Q: What does rev-vdW-DF2 give for the band of the antisymmetric N-H stretch of weakly hydrogen-bonded NH2 bonded to Si (one mode per cell) at the reacting site after the step N-H* + RuCp2 → N-Ru(C5H5)* + CpH on β-Si₃N₄(0001) with NH₂ and NH coverages of 6.0 and 6.0 nm⁻² (simulation cell of 1.5 nm²) (remark: not checked against measurements; the product may have lower forms)?
A: The absolute IR intensity A per cell (E-field perpendicular to the surface) is 10 km/mol.

Q: What does HSE06 hybrid DFT give for the Cu-Sc pair (Cuᵢ–Sc_Hf) in monoclinic hafnium dioxide in P2₁/c, #14 (+1 charge state, S = 1/2, symmetry close to C1)?
A: The integrated spin density summed over all Cu sites is 0.65 electrons, the integrated spin density summed over all Hf sites is 0.00 electrons, the integrated spin density summed over all O sites is 0.36 electrons and the integrated spin density summed over all Sc sites is -0.01 electrons.

Q: What does ωB97M-V/SMD//B3LYP-D4 give for the second transition state in the aqueous cleavage of the Si-O bond of Si(OH)3-OC(O)CH3 (a cluster model of deposited SiO2) by F⁻ (3 further explicit waters, etchant at 1 mol/L, associative path; at this point: Si-O breaks)?
A: The Si-O WBO (bond to leaving group) is 0.24, the IAO charge on the central Si atom is 1.94 e and the net atomic charge of the leaving O from IAO population analysis is -0.67 e.

Q: What does r²SCAN+rVV10 on rev-vdW-DF2 geometries give for an ordered monolayer of the thiol C4H10S (R-SH → RS* + H*, R = butyl, H* on a surface anion) on bare RuO2(110) (5.1 molecules per nm², 2 per cell) (remark: not checked against measurements; r2SCAN+rVV10's magnetism here may be an artefact)?
A: The work function of the bare surface is 5.61 eV.

Q: What does LC-ωPBE-D3(BJ)/SMD//B3LYP-D4 give for Ge-Ge bond cleavage in Ge(GeH₃)(OH)₂-GeH₃ (a cluster model of germanium) by OH⁻ in aqueous solution (associative pathway, 6 additional explicit waters, etchant concentration 1 mol/L) (remark: this method missed its lab check; the change with temperature is unreliable; ωB97M-V's barriers for Ge and SiGe are far above those from measured etch rates)?
A: The log10 of the per-bond transition state theory rate in s⁻¹ at 80 °C in 1 M etchant is 0.3.

Task: estimate the r²SCAN+rVV10 result for a gain peak (mostly the Si-H stretch of SiH bonded to two Ge and Si) in the infrared difference spectrum (after less before, reacting groups only, field normal to the surface, 20 cm-1 line width) of the step BH3(g) → BH2* + H* (at the two atoms of one dimer (bare Si and bare Si)) on clean Si0.5Ge0.5(001)-2×1 (2.5 nm² cell) (remark: the product may have lower forms).
Answer: vibrational frequency in the harmonic approximation 2124 cm-1

Q: What does r²SCAN+rVV10//rev-vdW-DF2 give for AlI₃(a) → AlI₂(a) + I(a) on RhAl(110)-Al/Rh (remark: the same calculation in rev-vdW-DF2 missed its lab check; it probably has a faster way to split; no saddle, as the path falls straight to the products; the top lies below the separated reactants or products)?
A: The top of the proposed energy profile, referenced to the adsorbed reactant is -0.06 eV.

Task: estimate the HSE06 hybrid DFT result for the Ge-Al pair (GeY–AlY) in C-type yttrium(III) oxide (charge 0, spin 1/2, on the Y site with 6 O at a mean 2.28 Å and the Y site with 6 O at a mean 2.28 Å, about C1 symmetry, nucleus: O with 1 Ge at 1.86 Å and 3 Y at 2.36 to 2.47 Å, 1.86 Å from the atom with the most spin) (remark: this charge is never the stable one).
Answer: ¹⁷O HFC principal value A_ii (lowest in magnitude) -24.0 MHz, ¹⁷O principal hyperfine coupling constant (middle by magnitude) -24.2 MHz, principal component of A(¹⁷O) with the largest absolute value -54.6 MHz and core-polarization contribution to the ¹⁷O isotropic hyperfine coupling constant 7.69 MHz